At the r²SCAN+U level, Y5V2O12 (space group C2/m) shows a ΔE to next VB (same spin) of 0.92 eV. At the r²SCAN+U level, RbK2UF6 (space group R3) shows a ΔE to next VB (same spin) of 0.01 eV. According to r²SCAN+U, CaNi2O3(O2) (space group Pmmn) has a ΔE to next VB (same spin) of 0.00 eV. At the r²SCAN level, LiGdO2 (space group P21/c) shows a ΔE to next VB (same spin) of 0.00 eV. According to r²SCAN, GaCrS₃ (space group C2/c, #15) has a ΔE to next VB (same spin) of 0.04 eV. At the r²SCAN+rVV10 level, C₁₆H₂₀Cl₂CuN₈O₆ (space group P-1, #2) shows a ΔE to next VB (same spin) of 0.69 eV and an E_VBM − E_VBM(opposite spin) of 0.14 eV. At the r²SCAN level, CuAu2F6 (space group C2/c) shows a ΔE to next VB (same spin) of 0.04 eV. According to r²SCAN+rVV10, RaCuCmS3 (space group Cmcm) has a ΔE to next VB (same spin) of 0.03 eV. According to r²SCAN+rVV10, RbGdBeS3 (space group Cmcm) has a ΔE to next VB (same spin) of 0.00 eV. At the r²SCAN+rVV10 level, 3R-tantalum(IV) selenide shows a ΔE to next VB (same spin) of 0.13 eV. At the r²SCAN+rVV10 level, Tl₂UPuSe₄ (space group P2/m, #10) shows a ΔE to next VB (same spin) of 0.06 eV. According to r²SCAN+U, BaMn(PO₄)ClF (space group P2₁/c, #14) has a ΔE to next VB (same spin) of 0.15 eV.